Calculated properties

With RPBE//rev-vdW-DF2, we obtain for the reaction CH3CHCH* → CH2CHCH* + H* on Ni/Si-terminated NiSi(111) an E_a from the adsorbed reactant of 1.65 eV. Calculations on the RuH(PF2)(PF3)2* fragmentation step giving RuH(PF2)(PF3)* + PF3* on an Ru(0001) slab with optB88-vdW//rev-vdW-DF2 (remark: the same calculation in rev-vdW-DF2 missed its lab check; an earlier saddle may be higher) yield an E_a from the adsorbed reactant of 0.67 eV. Calculations on C2H2(ads) → 2 CH(ads) on Mo(321) with rev-vdW-DF2 (remark: this method missed its lab check) yield an E_a from the adsorbed reactant of 1.26 eV and an E_TS relative to the gas-phase reactant of -2.58 eV. Calculations on AlClF2(ads) → AlF2(ads) + Cl(ads) on CoAl(110) with mixed Al/Co termination with r2SCAN+rVV10//rev-vdW-DF2 (remark: the same calculation in rev-vdW-DF2 missed its lab check; the slab's lower magnetic state isn't used) yield an E_a from the adsorbed reactant of 0.09 eV and an E_TS relative to the gas-phase reactant of -2.18 eV. Calculations on the reaction CH3N(CH2)CH2CN(CH3)CH3* → CH3N(CH)CH2CN(CH3)CH3* + H* on Ni(111) with rev-vdW-DF2 (remark: this method missed its lab check) yield an E_a from the adsorbed reactant of 0.62 eV. With RPBE//rev-vdW-DF2, we obtain for the elementary step *SiIN(C(CH3)(NCH3))(CH3) → *SiN(C(CH3)(NCH3))(CH3) + *I over NiSi2(111) (Si-terminated) an E_a from the adsorbed reactant of 0.19 eV. With optB88-vdW//rev-vdW-DF2, we obtain for the reaction Al(CH3CH(CH2)CH3)3* → Al(CH3CH(CH2)CH3)2* + CH3CH(CH2)CH3* on Al/Ni-terminated NiAl(110) precovered with 1.8 (Cp) per nm² (slab area 1.64 × 10⁻¹⁴ cm² per cell) (remark: the same calculation in rev-vdW-DF2 missed its lab check on clean surfaces' barriers; an adsorbed state may be short-lived; the saddle has no imaginary mode on a rigid slab; getting through the layer probably has a higher barrier) an E_a from the adsorbed reactant of 0.15 eV. With optB88-vdW//rev-vdW-DF2, we obtain for CHC* → C2* + H* on the Si-terminated CoSi2(111) surface (remark: the same calculation in rev-vdW-DF2 missed its lab check) an E_a from the adsorbed reactant of 1.48 eV. With r2SCAN+rVV10//rev-vdW-DF2, we obtain for H loss from CH3* to give CH2* and H* on Si-terminated C49-TiSi2(021) (a axis shortest, b axis longest) (remark: the same calculation in rev-vdW-DF2 missed its lab check) an E_a from the adsorbed reactant of 1.00 eV. Calculations on the reaction CH3OH* → CH3O* + H* on Co(0001) with RPBE//rev-vdW-DF2 yield an E_a from the adsorbed reactant of 0.97 eV and an E_TS relative to the gas-phase reactant of 0.97 eV. Calculations on loss of one H atom from adsorbed CHOH to the surface, forming HCO* and H*, on Si-terminated MoSi2(112) in the tetragonal phase with RPBE//rev-vdW-DF2 (remark: the surface itself rearranges) yield an E_a from the adsorbed reactant of 0.77 eV. With rev-vdW-DF2, we obtain for the reaction AlHF2* → AlF2* + H* on Al-terminated Al3Ti(110) (remark: this method missed its lab check) an E_a from the adsorbed reactant of 0.36 eV and an E_TS relative to the gas-phase reactant of -1.50 eV.